monoclinic MgV3O4F4 in Pm, #6, neutral vanadium vacancy (next to 6 O), 24-atom simulation cell
functional: PBEsol
total spin magnetic moment of the cell: 4.998 μ_B
largest local magnetic moment (spin contribution): 1.424 μ_B